Task: estimate the r²SCAN result for Sc4CoIn3 (P4/mmm).
Answer: occupation n_3d per Sc atom 1.9, occupied Sc 3d band centre relative to EF -1.66 eV, occupation n_3d per Co atom 7.8, occupied Co 3d band centre relative to EF -2.29 eV, occupation n_5s per In atom 1.2 and occupied In 5s band centre relative to EF -5.98 eV